elemental silver in Fm-3m, cubic, F_i diffusion, F in 4-fold Ag coordination at the rate-determining saddle point for three-dimensional diffusion | r2SCAN meta-GGA | F Bader charge -0.74 e | fluorine atomic volume V from Bader partitioning 9.9 Å³
surface-hydroxylated m-HfO2(-111) (2.3 OH_t and 2.3 OH_br per nm²), F atom (bonded to Cl) of intact adsorbed ClF3, θ = 0.76 nm⁻² | r2SCAN on r2SCAN+rVV10 geometries (remark: partly dissociated, with a bond stretched by over 18%; at best metastable, as a reacted form is lower) | atoms-in-molecules (AIM) charge on F in the ground state -0.47 e
clean AlN(10-10), F atom (bonded to W; F-W 1.82 Å; one of 2 alike) of intact adsorbed WF6, θ = 1.08 nm⁻² | r2SCAN on r2SCAN+rVV10 geometries (remark: partly dissociated, with a bond stretched by over 18%; at best metastable, as a reacted form is lower; less sure, as electrons probably drifted into a level that the hole pulls down) | Bader charge on core-ionised F, counting the hole's positive charge 0.06 e | screening electrons gained by the adsorbate with the core hole (Bader count, which overstates charge transfer) 0.39
bare Cu(111) surface, F atom (in F3Ge; bonded to Ge, and to Cu of the surface; one of 2 alike) of reacted GeF4 (split into F3Ge (on Cu) and F (on Cu)), θ = 1.14 nm⁻² | r2SCAN on r2SCAN+rVV10 geometries (remark: other products may be lower) | atoms-in-molecules (AIM) charge on F in the ground state -0.74 e | Bader charge on core-ionised F, counting the hole's positive charge -0.04 e | screening electrons gained by the adsorbate with the core hole (Bader count, which overstates charge transfer) 0.47